the reaction SiClI* → SiCl* + I* on Si-terminated ZrSi2(021) (axes c < a < b) was studied in r²SCAN+rVV10//rev-vdW-DF2 (remark: not checked against measurements), where its reaction energy for separately adsorbed reactants and products equals -1.10 eV.
the dissociation of adsorbed CH2NH into adsorbed CH2N and H on Si/Ti-terminated C54 TiSi2(131) (a < b < c setting) was studied in r²SCAN+rVV10//rev-vdW-DF2 (remark: not checked against measurements), where its reaction energy for separately adsorbed reactants and products equals -0.19 eV.
Within rev-vdW-DF2, the dissociation of adsorbed AlCl2F into adsorbed AlClF and Cl on the Al/Ni-terminated NiAl(110) surface (remark: this method puts whole depositions too far uphill) is found to have a reaction energy for separately adsorbed reactants and products of 0.26 eV.
The reaction [C4H9O3P]H* + Hf(NEtMe)4 → [C4H9O3P]Hf(NEtMe)3* + HNEtMe (Hf(NEtMe)4 = tetrakis(ethylmethylamido)hafnium) at a full inhibitor layer of butylphosphonic acid (bound by BuPO3H2 + OH* → PC4H10O3* + H2O; 3.3 per nm²), less one molecule per cell, on a-HfO2 with an OH site density of 6.7 sites/nm² (1.19 nm² of surface per supercell) was studied in optB88-vdW//r²SCAN+rVV10 (remark: not checked against measurements; one patch of a glass that a learned potential made; other bonds change too), where its reaction energy from the separated reactants to the adsorbed products equals -1.40 eV.
Within optB88-vdW//rev-vdW-DF2, the conversion of adsorbed RuHF4 and adsorbed hydrogen into adsorbed RuF4 and adsorbed H2 on Ru(0001) (remark: this method puts whole depositions too far uphill) is found to have a reaction energy for separately adsorbed reactants and products of 0.24 eV.
the reaction cyclo[CCH(O)CH2CH2CCHCH2CH2]* → cyclo[CCH(O)CH2CH2CCHCH2CH]* + H* on Rh(111) was studied in RPBE//rev-vdW-DF2 (remark: not checked against measurements), where its reaction energy for separately adsorbed reactants and products equals -0.32 eV.
The reaction O-H* + Si3H8 → O-SiH2(SiH3)* + SiH4 on methylated amorphous SiO2 with 2.8 Si-CH3/nm² and 1.4 OH/nm² (model of SiOCH) (1.45 nm² of surface per supercell) was studied in HSE06-D3(BJ)//r²SCAN+rVV10 (remark: not checked against measurements; one patch of a glass that a learned potential made; the slab may have a lower form), where its reaction energy from the separated reactants to the adsorbed products equals -1.31 eV, its reaction energy between isolated reactants and isolated products equals -1.11 eV and its by-product desorption energy equals 0.21 eV.
Within r²SCAN+rVV10, the reaction Si-H* + MoCp2H2 → Si-MoH2(C5H5)* + CpH (MoCp2H2 = bis(cyclopentadienyl)dihydridomolybdenum) on Si(100)-(2×1) with two H per dimer, one on each dimer atom (1.18 nm² of surface per supercell) (remark: not checked against measurements) is found to have a reaction energy from the separated reactants to the adsorbed products of 0.62 eV, a reaction energy between isolated reactants and isolated products of 1.92 eV, a reaction energy from the separated reactants to the separated products, with the surface annealed of 0.80 eV and a by-product desorption energy of 1.30 eV.
Within optB88-vdW//rev-vdW-DF2, the reaction MoO(acac)* → MoO* + acac* on Mo(111) (acac: acetylacetonate) (remark: this method puts whole depositions too far uphill) is found to have a reaction energy for separately adsorbed reactants and products of -0.01 eV.
The reaction O-H* + WCl5 → O-WCl4* + HCl at a full inhibitor layer of (dimethylamino)trimethylsilane (bound by SiMe3(NMe2) + H* → SiC3H9* + C2H7N; 2.7 per nm²) on amorphous Al2O3 with 7.2 OH per nm² (1.11 nm² cell) was studied in HSE06-D3(BJ)//r²SCAN+rVV10 (remark: not checked against measurements; one patch of a glass that a learned potential made; the slab has a lower form), where its reaction energy from the separated reactants to the adsorbed products equals -0.14 eV and its reaction energy between isolated reactants and isolated products equals -0.54 eV.
Within r²SCAN+rVV10//rev-vdW-DF2, CCF(ads) → CF(ads) + C(ads) on Ir(111) (remark: not checked against measurements) is found to have a reaction energy for separately adsorbed reactants and products of -1.18 eV.
the reaction Sc(MeCp)* → Sc(cyclo[C(CH2)CHCHCHCH])* + H* on Al/Sc-terminated Al3Sc(111) was studied in r²SCAN+rVV10//rev-vdW-DF2 (remark: this method puts whole depositions too far uphill), where its reaction energy for separately adsorbed reactants and products equals 0.19 eV.